Computed values

With r2SCAN meta-GGA, we obtain for the La2CoAlO6(11-20) surface (space group R-3) (film 5.4 angstroms in thickness) a largest spin moment on one atom of 2.905 μB. Calculations on TaNiRh (space group C2) with HISS (remark: doubtful) yield a density of states within about 0.4 eV of the Fermi level of 0.230 states/eV per atom. With HSE06 hybrid DFT, we obtain for InGa2Sb3 (space group C2221) (remark: doubtful: it includes the strain energy of another functional's geometry) an energy of formation of 0.02 eV/atom. With PET-MAD-S 1.6 (machine-learned potential), we obtain for the Zr6N5(110) surface (space group C2/m) (film 13.9 angstroms in thickness) a surface energy of 2.49 J/m2. Calculations on neutral antisite Ga on the Mg sublattice in MgGa5 (space group R32) (Ga-rich limit, 24-atom supercell) with OFR2 (remark: doubtful: it includes the strain energy of another functional's geometry) yield a defect formation energy of 0.83 eV. Calculations on a neutral Sn vacancy defect (site 1 of 2) in SnSi6 (space group Cm) (periodic cell with 42 atoms) with DFT-LDA yield a calculated gap between filled and empty levels of 0.000 eV. Calculations on Sc at the Nb position in HfNb2Mo3 (space group P4/mmm) (1 out of 8) with r2SCAN-L yield a density of states within about 0.4 eV of the Fermi level of 1.172 states/eV per atom. With GFN1-xTB (tight binding), we obtain for Ge3Si11 (space group Cm) a calculated widest gap near the Fermi level of 0.453 eV and a calculated gap between filled and empty levels of 0.453 eV. Calculations on the VCo2Si3(11-20) surface (space group R3m) (film 7.5 angstroms in thickness) with DFT-LDA yield a work function of 4.90 eV. Calculations on the (100) surface of Ag2CuSnSe4 (space group I-42m) (14.2 Å film) with BEEF-vdW yield a work function of 5.22 eV. Calculations on neutral antisite Mo on the Nb sublattice in NbMo5 (space group C2/m) (Nb-rich limit, 36-atom supercell) with r2SCAN meta-GGA (remark: doubtful) yield a defect formation energy of 0.30 eV. Calculations on the (010) surface of Hf3WC4 (space group C2/m) (4.8 Å film) with HSE06 hybrid DFT (remark: doubtful: it includes the strain energy of another functional's geometry) yield a surface energy of 3.59 J/m2. With r2SCAN meta-GGA, we obtain for P at the Te position (site 1 of 2) in Sc5BiTe4 (space group C2/m) (1 out of 12) a substitution energy of -1.65 eV. Calculations on ordered Sn1.5Si0.5GeN4 (space group Cm) with HSE06 hybrid DFT yield a longitudinal speed of sound in a polycrystal of 7.720 km/s, a transverse speed of sound in a polycrystal of 4.460 km/s and an elastic Debye temperature of 659.9 K. With vdW-DF2, we obtain for ordered Mg0.25Zn0.75Pd (space group P4/mmm) a density of states within about 0.4 eV of the Fermi level of 0.254 states/eV per atom. Calculations on Sc4Ni4GaSi3 (space group P2/m) with r2SCAN meta-GGA yield a density of 5.531 g/cm³, a mean distance to the nearest neighbour of 2.561 Å, a lattice constant a of 5.013 Å, a lattice constant b of 4.989 Å, a lattice constant c of 6.825 Å and a β of the conventional cell of 90.48 °.